{"formula": "Fe1 N4", "sg": "C2/m, no. 12", "xc": "DFT (r2SCAN)", "average Bader volume per Fe atom [Å3]": 11.2, "average Bader volume per N atom [Å3]": 8.9}
{"formula": "Se2 Te1", "sg": "P1, no. 1", "xc": "r²SCAN+rVV10", "average Bader volume per Te atom [Å3]": 32.1, "average Bader volume per Se atom [Å3]": 27.6}
{"formula": "Mg17Al12", "sg": "I-43m", "xc": "DFT (r2SCAN)", "average Bader volume per Mg atom [Å3]": 8.3, "average Bader volume per Al atom [Å3]": 35.9}
{"formula": "Ni2ZnIn", "sg": "Fm-3m", "xc": "DFT (r2SCAN)", "average Bader volume per Ni atom [Å3]": 13.0, "average Bader volume per Zn atom [Å3]": 12.2, "average Bader volume per In atom [Å3]": 15.3}